First-principles data

compound & symmetry & system & theory & remark & result \\
\hline
wurtzite AlN & P63mc & Ge on Al's site next to O on N's site, charge +1, spin 1/2, about Cs symmetry, nucleus: Al with 4 N at 1.87 to 1.90 Å, 6.31 Å from the atom with the most spin, mean of 2 alike & DD-PBE0 on HSE06 geometries & this charge is never the stable one & ²⁷Al quadrupolar coupling constant 2.05 MHz; net unpaired spin inside the atomic Voronoi polyhedron 0.002 electrons \\
corundum (Al2O3) & - & Mo interstitial defect, charge +1, spin 1/2, about Ci symmetry, nucleus: Al with 6 O at 1.83 to 2.00 Å, 2.85 Å from the atom with the most spin, mean of 2 alike & PBEsol on HSE06 geometries & the sign means little, as η is near 1 & ²⁷Al quadrupolar coupling constant -2.28 MHz \\